DFT results

crystal & space group & system & method & remark & result \\
\hline
monoclinic Ba$_{5}$Mg & C2/m & - & HISS & - & elastic Debye temperature 117.4 K \\
hexagonal Lu$_{3}$O & P6$_{3}$/mcm & - & GGA-PBEsol & - & lowest optical phonon at the zone centre (negative if imaginary) 84.43 cm⁻¹ \\
cubic CdO$_{4}$Sc$_{2}$ & Fd-3m & at 4 GPa & GGA-PBEsol & - & electron effective mass 0.36 m_e \\
Cs2N3I & P4/mbm & - & SevenNet-0 (machine-learned potential) & without LO-TO splitting & highest zone-center phonon 2077 cm-1 \\
In7GaAs4Sb4 & Pm & - & r²SCAN & - & volume 31.0 Å³/atom \\
tetragonal AlCo$_{3}$Ti$_{2}$ & P4/mmm & - & GGA-PBEsol & - & lattice constant a 2.906 Å; lattice constant c 8.719 Å; density 6.756 g/cm³; mean distance to the nearest neighbour 2.505 Å; shortest distance from Al to its first shell of neighbours 2.510 Å; longest distance from Al to its first shell of neighbours 2.510 Å \\
beta-NbPt$_{3}$ & - & - & LDA & - & density of states within about 0.4 eV of the Fermi level 0.530 states/eV per atom \\
cubic FeGaIrPd & F-43m & - & HSE12s & - & density of states within about 0.2 eV of the Fermi level 0.469 states/eV per atom; spin polarisation near the Fermi level -35.24 %; largest spin moment on one atom 3.846 μB \\
monoclinic Ag$_{3}$RbS$_{2}$ & C2/m & - & SCAN & - & formation energy -0.49 eV/atom \\
rhombohedral HgSeSnTe & R3m & - & LDA & doubtful: it includes the strain energy of another functional's geometry & formation energy -0.23 eV/atom \\
hexagonal SrNiO3 & P63/mmc & - & WC & doubtful: it includes the strain energy of another functional's geometry & formation energy -1.87 eV/atom \\
rhombohedral FeK$_{2}$O$_{6}$Ru & R3m & -1.5% uniaxial deformation along [0001] & OFR2 & - & magnetic moment 0.16 μB/atom \\
monoclinic HfNiSi$_{3}$ & P2/m & -1.6% equibiaxial strain in (100) & HSE & - & density of states within about 0.2 eV of the Fermi level 0.142 states/eV per atom; energy relative to the unstrained cell 8.712 meV/atom; mean in-plane stress, positive in tension -6.009 GPa \\
monoclinic HfS$_{3}$Zr & C2/m & +0.8% uniaxial deformation along [100] & MS1 & - & density of states within about 0.2 eV of the Fermi level 0.442 states/eV per atom \\
rhombohedral CCr$_{2}$Ir$_{2}$ & R-3m & - & vdW-DF2 & - & density of states within about 0.2 eV of the Fermi level 0.908 states/eV per atom \\
Sr3V2O8 & R-3m & +3% biaxial strain in the (0001) plane, other dimensions held & LDA & - & hole mass (harmonic mean over directions) 2.207 m_e \\